Crystal; System; Method; Remark; Result
isolated O⁰–Mn⁰ atom pair; lowest electronic state found, relative to the separated-atom limit; scalar-relativistic Hartree-Fock; not checked against measurements; "interaction energy (0.4 Å apart) 836.4 eV; interaction energy (0.45 Å apart) 601.9 eV; interaction energy (0.5 Å apart) 429.4 eV; interaction energy (0.6 Å apart) 221.2 eV; interaction energy (0.7 Å apart) 120.0 eV; interaction energy (0.8 Å apart) 69.21 eV"
Tc + Tc system (two neutral atoms in free space); lowest electronic state found, relative to the separated-atom limit; scalar-relativistic CCSD(T); "not checked against measurements; less sure, as one determinant describes the pair poorly"; interaction energy (1.5 Å apart) 8.079 eV
an isolated pair of neutral Si and La atoms; lowest electronic state found, relative to the separate atoms; scalar-relativistic r2SCAN; not checked against measurements; "interaction energy (0.6 Å apart) 822.6 eV; interaction energy (0.7 Å apart) 493.7 eV; interaction energy (0.8 Å apart) 310.9 eV; interaction energy (0.9 Å apart) 208.2 eV"
isolated Ge⁰–Cd⁰ atom pair; lowest electronic state found, relative to the separated-atom limit; scalar-relativistic PBE0; not checked against measurements; "interaction energy (0.3 Å apart) 9446.7 eV; interaction energy (0.4 Å apart) 4445.9 eV; interaction energy (0.45 Å apart) 3179.2 eV; interaction energy (0.5 Å apart) 2259.6 eV; interaction energy (0.6 Å apart) 1220.8 eV; interaction energy (0.7 Å apart) 718.8 eV"
isolated Al⁰–Si⁰ atom pair; lowest electronic state found, relative to the separated-atom limit; scalar-relativistic CCSD(T); not checked against measurements; "interaction energy (0.9 Å apart) 72.29 eV; interaction energy (1 Å apart) 49.45 eV; interaction energy (1.1 Å apart) 34.78 eV; interaction energy (1.2 Å apart) 24.77 eV; interaction energy (1.3 Å apart) 17.38 eV; interaction energy (1.4 Å apart) 11.70 eV"
isolated Be⁰–Br⁰ atom pair; lowest electronic state found, relative to the separated-atom limit; scalar-relativistic r2SCAN; not checked against measurements; "interaction energy (0.8 Å apart) 76.80 eV; interaction energy (0.9 Å apart) 50.60 eV; interaction energy (1 Å apart) 32.77 eV; interaction energy (1.1 Å apart) 20.29 eV; interaction energy (1.2 Å apart) 11.64 eV; interaction energy (1.3 Å apart) 5.773 eV"
an isolated pair of neutral In and Ta atoms; lowest electronic state found, relative to the separate atoms; scalar-relativistic Hartree-Fock; "not checked against measurements; lacks spin-orbit coupling, which matters here"; "interaction energy (1.1 Å apart) 176.5 eV; interaction energy (1.2 Å apart) 117.3 eV; interaction energy (1.3 Å apart) 78.85 eV; interaction energy (1.4 Å apart) 53.56 eV; interaction energy (1.5 Å apart) 36.72 eV; interaction energy (1.6 Å apart) 25.40 eV"
isolated La⁰–Bi⁰ atom pair; lowest electronic state found, relative to the separated-atom limit; scalar-relativistic PBE0; not checked against measurements; "interaction energy (0.4 Å apart) 9719.8 eV; interaction energy (0.45 Å apart) 6854.9 eV; interaction energy (0.5 Å apart) 4982.7 eV; interaction energy (0.6 Å apart) 2738.6 eV; interaction energy (0.7 Å apart) 1590.6 eV; interaction energy (0.8 Å apart) 976.6 eV"
isolated B⁰–I⁰ atom pair; lowest electronic state found, relative to the separated-atom limit; scalar-relativistic LDA; not checked against measurements; "interaction energy (0.2 Å apart) 5118.8 eV; interaction energy (0.25 Å apart) 3199.9 eV; interaction energy (0.3 Å apart) 2108.2 eV; interaction energy (0.35 Å apart) 1462.8 eV; interaction energy (0.4 Å apart) 1060.1 eV; interaction energy (0.45 Å apart) 789.0 eV"
isolated Ca⁰–Xe⁰ atom pair; lowest electronic state found, relative to the separated-atom limit; scalar-relativistic Hartree-Fock; not checked against measurements; "interaction energy (0.25 Å apart) 11019.3 eV; interaction energy (0.3 Å apart) 7148.6 eV; interaction energy (0.35 Å apart) 4832.0 eV; interaction energy (0.4 Å apart) 3405.8 eV; interaction energy (0.45 Å apart) 2489.7 eV; interaction energy (0.5 Å apart) 1866.0 eV"
isolated Ar⁰–Tc⁰ atom pair; lowest electronic state found, relative to the separated-atom limit; scalar-relativistic CCSD(T); not checked against measurements; "interaction energy (1.3 Å apart) 35.52 eV; interaction energy (1.4 Å apart) 24.19 eV; interaction energy (1.5 Å apart) 16.57 eV; interaction energy (1.6 Å apart) 11.42 eV; interaction energy (1.8 Å apart) 5.706 eV; interaction energy (2 Å apart) 2.965 eV"
an isolated pair of neutral Ga and Te atoms; lowest electronic state found, relative to the separate atoms; scalar-relativistic r2SCAN; not checked against measurements; "interaction energy (0.3 Å apart) 9725.5 eV; interaction energy (0.35 Å apart) 6551.6 eV; interaction energy (0.45 Å apart) 3266.4 eV; interaction energy (0.5 Å apart) 2334.5 eV; interaction energy (0.6 Å apart) 1290.8 eV; interaction energy (0.7 Å apart) 768.4 eV"
isolated Li⁰–Ti⁰ atom pair; lowest electronic state found, relative to the separated-atom limit; scalar-relativistic LDA; not checked against measurements; interaction energy (2.2 Å apart) -1.042 eV
isolated Mn⁰–Sb⁰ atom pair; lowest electronic state found, relative to the separated-atom limit; scalar-relativistic r2SCAN; not checked against measurements; "interaction energy (2.2 Å apart) -0.968 eV; interaction energy (2.4 Å apart) -1.410 eV"
isolated Ne⁰–As⁰ atom pair; lowest electronic state found, relative to the separated-atom limit; scalar-relativistic PBE0; not checked against measurements; "interaction energy (1.6 Å apart) 4.907 eV; interaction energy (1.8 Å apart) 3.075 eV; interaction energy (2 Å apart) 1.803 eV; interaction energy (2.2 Å apart) 0.968 eV; interaction energy (2.4 Å apart) 0.510 eV; interaction energy (2.6 Å apart) 0.263 eV"
an isolated pair of neutral Mg and V atoms; lowest electronic state found, relative to the separate atoms; scalar-relativistic r2SCAN; not checked against measurements; "interaction energy (0.45 Å apart) 821.7 eV; interaction energy (0.5 Å apart) 600.3 eV; interaction energy (0.6 Å apart) 346.6 eV; interaction energy (0.7 Å apart) 219.9 eV"
isolated Cd⁰–W⁰ atom pair; lowest electronic state found, relative to the separated-atom limit; scalar-relativistic ωB97M-V; "not checked against measurements; lacks spin-orbit coupling, which matters here"; "interaction energy (1.8 Å apart) 10.42 eV; interaction energy (2 Å apart) 4.490 eV; interaction energy (2.2 Å apart) 1.618 eV; interaction energy (2.4 Å apart) 0.297 eV; interaction energy (2.6 Å apart) -0.247 eV"
isolated O⁰–Cl⁰ atom pair; lowest electronic state found, relative to the separated-atom limit; scalar-relativistic CCSD(T); not checked against measurements; "interaction energy (0.1 Å apart) 10139.8 eV; interaction energy (0.125 Å apart) 7123.9 eV; interaction energy (0.15 Å apart) 5268.1 eV; interaction energy (0.2 Å apart) 3143.7 eV; interaction energy (0.25 Å apart) 1991.5 eV; interaction energy (0.3 Å apart) 1317.1 eV"
isolated Te⁰–La⁰ atom pair; lowest electronic state found, relative to the separated-atom limit; scalar-relativistic ωB97M-V; not checked against measurements; interaction energy (2.4 Å apart) -3.123 eV
isolated Mg⁰–I⁰ atom pair; lowest electronic state found, relative to the separated-atom limit; scalar-relativistic LDA; not checked against measurements; "interaction energy (1.8 Å apart) 3.512 eV; interaction energy (2 Å apart) -0.149 eV; interaction energy (2.2 Å apart) -1.844 eV; interaction energy (2.4 Å apart) -2.497 eV"
isolated Ti⁰–Re⁰ atom pair; lowest electronic state found, relative to the separated-atom limit; scalar-relativistic r2SCAN; not checked against measurements; "interaction energy (0.7 Å apart) 652.1 eV; interaction energy (0.8 Å apart) 370.6 eV; interaction energy (0.9 Å apart) 214.0 eV"
isolated S⁰–Bi⁰ atom pair; lowest electronic state found, relative to the separated-atom limit; scalar-relativistic ωB97M-V; not checked against measurements; "interaction energy (0.7 Å apart) 661.8 eV; interaction energy (0.8 Å apart) 404.2 eV; interaction energy (0.9 Å apart) 254.1 eV"
isolated Cr⁰–Tc⁰ atom pair; lowest electronic state found, relative to the separated-atom limit; scalar-relativistic MP2; not checked against measurements; "interaction energy (0.7 Å apart) 524.7 eV; interaction energy (0.8 Å apart) 288.6 eV; interaction energy (0.9 Å apart) 162.5 eV; interaction energy (1 Å apart) 91.99 eV; interaction energy (1.1 Å apart) 50.36 eV"
isolated C⁰–Rh⁰ atom pair; lowest electronic state found, relative to the separated-atom limit; scalar-relativistic Hartree-Fock; not checked against measurements; "interaction energy (0.45 Å apart) 754.1 eV; interaction energy (0.5 Å apart) 560.7 eV; interaction energy (0.6 Å apart) 320.7 eV; interaction energy (0.7 Å apart) 179.2 eV; interaction energy (0.8 Å apart) 97.63 eV; interaction energy (0.9 Å apart) 52.59 eV"
isolated Ni⁰–Bi⁰ atom pair; lowest electronic state found, relative to the separated-atom limit; scalar-relativistic ωB97M-V; "not checked against measurements; lacks spin-orbit coupling, which matters here"; "interaction energy (1 Å apart) 197.3 eV; interaction energy (1.1 Å apart) 124.1 eV; interaction energy (1.2 Å apart) 78.25 eV; interaction energy (1.3 Å apart) 49.73 eV; interaction energy (1.4 Å apart) 31.45 eV; interaction energy (1.5 Å apart) 19.76 eV"
an isolated pair of neutral Y and Te atoms; lowest electronic state found, relative to the separate atoms; scalar-relativistic r2SCAN; not checked against measurements; "interaction energy (0.35 Å apart) 8064.4 eV; interaction energy (0.4 Å apart) 5540.5 eV; interaction energy (0.45 Å apart) 3949.8 eV; interaction energy (0.5 Å apart) 2922.8 eV; interaction energy (0.6 Å apart) 1698.8 eV; interaction energy (0.7 Å apart) 1009.8 eV"
isolated Pt⁰–Au⁰ atom pair; lowest electronic state found, relative to the separated-atom limit; scalar-relativistic LDA; not checked against measurements; "interaction energy (1 Å apart) 340.3 eV; interaction energy (1.1 Å apart) 213.5 eV"
isolated Kr⁰–Sr⁰ atom pair; lowest electronic state found, relative to the separated-atom limit; scalar-relativistic LDA; not checked against measurements; "interaction energy (2.2 Å apart) 2.972 eV; interaction energy (2.4 Å apart) 1.453 eV; interaction energy (2.6 Å apart) 0.719 eV; interaction energy (2.8 Å apart) 0.364 eV; interaction energy (3 Å apart) 0.183 eV; interaction energy (3.25 Å apart) 0.067 eV"
an isolated pair of neutral F and Sn atoms; lowest electronic state found, relative to the separate atoms; scalar-relativistic r2SCAN; not checked against measurements; "interaction energy (0.2 Å apart) 8314.3 eV; interaction energy (0.25 Å apart) 5119.1 eV; interaction energy (0.3 Å apart) 3360.6 eV; interaction energy (0.35 Å apart) 2335.3 eV; interaction energy (0.4 Å apart) 1683.4 eV; interaction energy (0.45 Å apart) 1226.9 eV"
isolated Br⁰–Hf⁰ atom pair; lowest electronic state found, relative to the separated-atom limit; scalar-relativistic Hartree-Fock; "not checked against measurements; lacks spin-orbit coupling, which matters here"; "interaction energy (1.8 Å apart) 5.309 eV; interaction energy (2 Å apart) -0.114 eV; interaction energy (2.2 Å apart) -2.507 eV"
an isolated pair of neutral Li and Hf atoms; lowest electronic state found, relative to the separate atoms; scalar-relativistic PBE0; "not checked against measurements; lacks spin-orbit coupling, which matters here"; "interaction energy (2.2 Å apart) -0.021 eV; interaction energy (2.4 Å apart) -0.338 eV"
isolated Ti⁰–Sn⁰ atom pair; lowest electronic state found, relative to the separated-atom limit; scalar-relativistic MP2; not checked against measurements; "interaction energy (0.6 Å apart) 1039.5 eV; interaction energy (0.7 Å apart) 598.8 eV; interaction energy (0.8 Å apart) 367.5 eV; interaction energy (0.9 Å apart) 237.4 eV; interaction energy (1 Å apart) 158.4 eV; interaction energy (1.1 Å apart) 106.6 eV"